Computed values

* Mo in P63/mmc: MS2 DOS within ~0.2 eV of E_F 1.220 states/eV per atom, mean magnitude of the group velocity on the Fermi surface 5.206 10⁵ m/s
* SrTaNO2 in Pmc21: r2SCAN+SOC V/N 13.2 Å^3/atom
* LiZnP in F-43m, on the lattice of LiZnAs: vdW-DF-C09 bulk modulus B_0 44 GPa
* L12 Pt3Ga in Pm-3m: RPBE (remark: doubtful) DOS within ~0.2 eV of E_F 0.620 states/eV per atom
* SnSrTi2O6 in Amm2: revPBE hole effective mass (harmonic mean over directions) 1.700 m₀
* cubic Laves phase LuAl2 in Fd-3m: DFT-r2SCAN lowest q = 0 optical phonon frequency ν_opt (minus sign if imaginary) 115.9 cm^-1
* Ba3HfSn2O9 in P4/mmm: DFT-PBEsol m_e* 0.25 m₀
* SiCO4 in P21: DFT-PBEsol enthalpy of formation -1.88 eV per atom
* SnMoS4 in P-6m2, +0.75% biaxial strain in the (0001) plane: DFT (LDA) lowest q = 0 optical phonon frequency ν_opt (minus sign if imaginary) 26.77 cm^-1
* Mo4RuCo in R-3m, at 6 GPa: DFT-PBE DOS within ~0.2 eV of E_F 1.274 states/eV per atom
* HfTe2 in Fd-3m: DFT-PBEsol lowest q = 0 optical phonon frequency ν_opt (minus sign if imaginary) 51.44 cm^-1
* SrAg2As2 in P4/nmm, on the lattice of SrPt2As2: MS2 (remark: doubtful) DOS within ~0.2 eV of E_F 0.370 states/eV per atom
* ordered Hf0.4Zr0.6N in R-3m, -1.5% (0001) biaxial strain: DFT-PBE DOS within ~0.2 eV of E_F 0.334 states/eV per atom, E_strain 7.864 meV/atom, average of the two in-plane principal stresses (tension taken as positive) -7.029 GPa
* Hg3FeO3F3 in P1: PBE+U V/N 15.1 Å^3/atom
* Ba2CaTi3O9 in P-3m1, fixed Ba2SrTi3O9 cell: DFT-HSE06 theoretical smallest direct gap 3.428 eV
* Rh3Co3Al2 in P-6m2: DFT (LDA) (remark: doubtful) V/N 12.0 Å^3/atom